Computed values

According to ωB97M-V//PBE0-D3(BJ), the gas-phase reaction ZnH(OiPr) → ZnH(OH) + propene (remark: not checked against measurements) has a one-step enthalpy of the transition state relative to the reactants at 298 K of 254.1 kJ mol⁻¹, a Gibbs free energy of activation at 298 K and 1 bar (one step) of 251 kJ mol⁻¹, a Gibbs free energy of activation at 500 K and 1 bar (one step) of 248 kJ mol⁻¹ and a Gibbs free energy of activation at 700 K and 1 bar (one step) of 245 kJ mol⁻¹.

According to ωB97M-V//PBE0-D3(BJ), the gas-phase reaction ZrCl3(NHiPr) → ZrHCl3 + HN=CMe2 (remark: not checked against measurements; the saddle lies below the separated products) has a one-step enthalpy of the transition state relative to the reactants at 298 K of 145.3 kJ mol⁻¹, a Gibbs free energy of activation at 298 K and 1 bar (one step) of 148 kJ mol⁻¹, a Gibbs free energy of activation at 500 K and 1 bar (one step) of 148 kJ mol⁻¹ and a Gibbs free energy of activation at 700 K and 1 bar (one step) of 148 kJ mol⁻¹.

According to ωB97M-V//PBE0-D3(BJ), the gas-phase reaction Pb(OMe)4 → PbH(OMe)3 + HCHO (remark: not checked against measurements) has a one-step enthalpy of the transition state relative to the reactants at 298 K of 189.0 kJ mol⁻¹, a Gibbs free energy of activation at 298 K and 1 bar (one step) of 192 kJ mol⁻¹, a Gibbs free energy of activation at 500 K and 1 bar (one step) of 192 kJ mol⁻¹ and a Gibbs free energy of activation at 700 K and 1 bar (one step) of 192 kJ mol⁻¹.

According to r2SCAN-D4//PBE0-D3(BJ), the gas-phase reaction WCl6 + H2O → WCl5(OH) + HCl (remark: not checked against measurements; the barrier from the reactants' complex may be much higher) has a single-step enthalpy of the transition state relative to separated reactants at 298 K of 79.6 kJ mol⁻¹.

According to CCSD(T)//PBE0-D3(BJ), the gas-phase reaction InCl2(NEtMe) → InHCl2 + MeN=CHMe (remark: not checked against measurements) has a one-step enthalpy of the transition state relative to the reactants at 298 K of 148.3 kJ mol⁻¹.

At the CCSD(T)//PBE0-D3(BJ) level, the gas-phase reaction AlCpI2 → AlCp + I2 (remark: the same calculation in ωB97M-V missed its lab check on main-group barriers; the saddle lies below the separated products; a bond opens before this saddle, over an unknown barrier) shows an Eyring activation enthalpy at 298 K (single step) of 280.9 kJ mol⁻¹.

At the CCSD(T)//PBE0-D3(BJ) level, the gas-phase reaction WBr4 + SiH4 → WHBr3 + SiH3Br (remark: not checked against measurements; oxidative addition wasn't searched) shows a single-step enthalpy of the transition state relative to separated reactants at 298 K of 79.6 kJ mol⁻¹.

At the PBE0-D3(BJ)//ωB97X-D3(BJ) (ωB97X-V for some structures) level, the gas-phase reaction Ru(C6H6) + C6H5OH → RuH(OC6H5)(C6H6) (second reactant: a molecular model of a phenolic hydroxyl; surface modeled: an oxidised carbon mask, or a resist) (remark: not checked against measurements; another of the model's groups binds in the highest saddle, which may lie too low) shows an enthalpy of activation at 298 K (singlet pathway, from separated reactants) of -55.1 kJ mol⁻¹.

At the r2SCAN-D4//PBE0-D3(BJ) level, the gas-phase reaction RhCp(cod) + H2 → RhH(cod) + CpH (cod: 1,5-cyclooctadiene) (remark: not checked against measurements; the saddle lies below the separated products; oxidative addition wasn't searched) shows a single-step enthalpy of the transition state relative to separated reactants at 298 K of 132.2 kJ mol⁻¹.

At the r2SCAN-D4//ωB97X-D3(BJ) level, the gas-phase reaction RuO4 + SiH3OH → RuO3(OSiH3)(OH) (second reactant: a molecular model of a lone silanol, in its smallest model; surface modeled: silica) (remark: not checked against measurements) shows an enthalpy of activation at 298 K (singlet pathway, from separated reactants) of 95.5 kJ mol⁻¹.

According to ωB97M-V//ωB97X-D3(BJ), the gas-phase formation of SiHCl(CH₃)₂ and CH₄ from SiH(CH₃)₃ and HCl by protonolysis (remark: this method missed its lab check on activation energies) has an enthalpy of activation at 298 K (singlet pathway, from separated reactants) of 145.4 kJ mol⁻¹.

At the r2SCAN-D4//PBE0-D3(BJ) level, the gas-phase reaction SiH3(iPr) → SiH2 + C3H8 (remark: the same calculation in ωB97M-V missed its lab check) shows a one-step enthalpy of the transition state relative to the reactants at 298 K of 260.3 kJ mol⁻¹.

At the PW6B95-D3(BJ)//ωB97X-D3(BJ) level, the gas-phase ligand-exchange reaction InCl₃ + Si₂H₆ → InHCl₂ + SiH₃SiH₂Cl (remark: not checked against measurements) shows an enthalpy of activation at 298 K (singlet pathway, from separated reactants) of 61.3 kJ mol⁻¹.

According to ωB97M-V//ωB97X-D3(BJ), the gas-phase reaction SiCl3(CH2CH2CH3) + SiF(OSiH3)3 → SiFCl2(CH2CH2CH3) + SiCl(OSiH3)3 (second reactant: a molecular model of a fluoride; surface modeled: silica) (remark: not checked against measurements) has an enthalpy of activation at 298 K (singlet pathway, from separated reactants) of 154.0 kJ mol⁻¹.

According to PW6B95-D3(BJ)//ωB97X-D3(BJ), the gas-phase silylation Al(CH3)2Cl + SiH2Cl2 → Al(SiHCl2)(CH3)2 + HCl (remark: not checked against measurements; the saddle lies below the separated products) has an enthalpy of activation at 298 K (singlet pathway, from separated reactants) of 153.7 kJ mol⁻¹.

At the ωB97M-V//ωB97X-D3(BJ) level, the gas-phase protolysis MoH2Cp2 + HCOOH → MoH2(HCOO)Cp + CpH (remark: this method missed its lab check on activation energies) shows an enthalpy of activation at 298 K (singlet pathway, from separated reactants) of 143.8 kJ mol⁻¹.

At the PBE0-D3(BJ) level, the gas-phase reaction Ge(OEt)2 → Ge(OH)(OEt) + C2H4 (remark: not checked against measurements) shows a one-step enthalpy of the transition state relative to the reactants at 298 K of 259.2 kJ mol⁻¹ and a single-step entropy of activation, ΔS‡, at 298 K and 1 bar of 2 J/(mol K).

According to CCSD(T)//ωB97X-D3(BJ), the gas-phase abstraction reaction of SiH₂(CH₃)₂ with OH to give SiH₂(CH₂)(CH₃) and H₂O (remark: the same calculation in ωB97M-V missed its lab check on activation energies) has an enthalpic barrier at 298 K from infinitely separated reactants along the doublet reaction path of 8.7 kJ mol⁻¹.

At the ωB97M(2)//PBE0-D3(BJ) level, the gas-phase reaction InMe3 + H2O → InMe2(OH) + CH4 (remark: not checked against measurements; the barrier from the reactants' complex may be much higher) shows a single-step enthalpy of the transition state relative to separated reactants at 298 K of 41.0 kJ mol⁻¹.

At the PBE0-D3(BJ)//ωB97X-D3(BJ) level, the gas-phase silylation SiBr4 + SiH4 → SiH3SiBr3 + HBr (remark: not checked against measurements) shows an enthalpy of activation at 298 K (singlet pathway, from separated reactants) of 221.5 kJ mol⁻¹.

According to PBE0-D3(BJ)//ωB97X-D3(BJ), the gas-phase abstraction TiCpCl3 + SiH3 → TiCpCl2 + SiH3Cl (remark: the same calculation in ωB97M-V missed its lab check on activation energies) has an enthalpic barrier at 298 K from infinitely separated reactants along the doublet reaction path of -10.2 kJ mol⁻¹.

At the r2SCAN+rVV10//PBE0-D3(BJ) level, the gas-phase reaction Al(C2H5)2(EtCp) → AlH(C2H5)(EtCp) + C2H4 (remark: the same calculation in ωB97M-V missed its lab check on main-group barriers) shows an Eyring activation enthalpy at 298 K (single step) of 144.7 kJ mol⁻¹.

At the PW6B95-D3(BJ)//ωB97X-D3(BJ) level, the gas-phase oxidative addition Rh(acac) + N2H4 → Rh(acac)(NH2)2 (acac: acetylacetonate) (remark: the same calculation in ωB97M-V missed its lab check on activation energies; a ground state's spin is unsure) shows an activation enthalpy ΔH‡ at 298 K for the triplet pathway from isolated reactants of 5.0 kJ mol⁻¹.

According to ωB97M-V//ωB97X-D3(BJ), the gas-phase reaction Ru(cyclo[CHCHCHCHN])(EtCp) + Si(OH)4 → Ru(cyclo[CHCHCHCHN])(OSi(OH)3) + EtCpH (second reactant: a molecular model of a silanol, in a model with no Si-H; surface modeled: silica; EtCpH: 1-ethylcyclopentadiene) (remark: not checked against measurements; the saddle lies below the separated products) has an enthalpy of activation at 298 K (singlet pathway, from separated reactants) of 176.3 kJ mol⁻¹.

According to r2SCAN-D4//ωB97X-D3(BJ), the gas-phase protolysis Ni(tmeda)Cl2 + HCOOH → Ni(tmeda)(HCOO)Cl + HCl (tmeda: tetramethylethylenediamine) (remark: the same calculation in ωB97M-V missed its lab check on activation energies; the saddle lies below the separated products) has an activation enthalpy ΔH‡ at 298 K for the triplet pathway from isolated reactants of -0.8 kJ mol⁻¹.

At the PW6B95-D3(BJ)//ωB97X-D3(BJ) level, the gas-phase reaction CH3C(O)OH + cyclo[CH2SiH2CH2SiH2] → CH3SiH2CH2SiH2OC(CH3)O (second reactant: a molecular model of a carbosilane ring of two Si; surface modeled: a low-k organosilicate) (remark: not checked against measurements) shows an enthalpy of activation at 298 K (singlet pathway, from separated reactants) of 95.3 kJ mol⁻¹.

At the r2SCAN-D4//ωB97X-D3(BJ) level, the gas-phase ligand exchange SiHCl3 + AlH(CH3)2 → SiH2Cl2 + Al(CH3)2Cl (remark: not checked against measurements) shows an enthalpy of activation at 298 K (singlet pathway, from separated reactants) of -12.5 kJ mol⁻¹.

According to CCSD(T)//ωB97X-D3(BJ), the gas-phase formation of BCl₂OCH(CH₃)₂ and HCl from BCl₃ and CH₃CH(CH₃)OH by protonolysis (remark: the same calculation in ωB97M-V missed its lab check on activation energies) has an enthalpy of activation at 298 K (singlet pathway, from separated reactants) of 18.7 kJ mol⁻¹.

According to CCSD(T)//PBE0-D3(BJ), the gas-phase reaction SiMe3(OEt) + HF → SiMe2F(OEt) + CH4 (remark: not checked against measurements; the barrier from the reactants' complex may be much higher) has a single-step enthalpy of the transition state relative to separated reactants at 298 K of 138.4 kJ mol⁻¹.

According to ωB97M(2)//PBE0-D3(BJ), the gas-phase reaction WO(NMe2)4 → W(O)H(NMe2)3 + MeN=CH2 (remark: not checked against measurements) has a one-step enthalpy of the transition state relative to the reactants at 298 K of 152.6 kJ mol⁻¹.

According to PW6B95-D3(BJ)//ωB97X-D3(BJ), the gas-phase formation of NbClI₄ and HI from NbI₅ and HCl by protonolysis (remark: the same calculation in ωB97M-V missed its lab check on activation energies) has an enthalpy of activation at 298 K (singlet pathway, from separated reactants) of 13.3 kJ mol⁻¹.

At the PBE0-D3(BJ)//ωB97X-D3(BJ) level, the gas-phase abstraction reaction of Cl atoms with Ga(CH₃)₃ to give Ga(CH₂)(CH₃)₂ and HCl (remark: the same calculation in ωB97M-V missed its lab check on activation energies; the saddle lies below the separated products) shows an enthalpic barrier at 298 K from infinitely separated reactants along the doublet reaction path of -46.1 kJ mol⁻¹.